First-principles data

Calculations on the reaction O-H* + Hf(NO3)4 → O-Hf(NO3)3* + HNO3 on methylated amorphous SiO2 with 2.8 Si-CH3/nm² and 1.4 OH/nm² (model of SiOCH) (10 Pa gas pressure, 1.45 nm² cell) with transition-state theory on ωB97M-V//r²SCAN+rVV10 (remark: r2SCAN+rVV10 missed its lab check on sticking probabilities; one patch of a glass that a learned potential made; the saddle covers only an earlier part of the step; the slab may have a lower form) yield an Arrhenius Ea of the reaction from the adsorbed state at 250 °C of 0.43 eV, a log k (base 10, k in s⁻¹) for the surface reaction from the adsorbed state at 250 °C of 8.4 and a base-10 logarithm of the reactive sticking coefficient, 250 °C of -1.2.